* MoW$_{2}$S$_{3}$Te$_{3}$, isolated sheet: r2SCAN+D3(BJ) mean 2D Young's modulus 116.4 N/m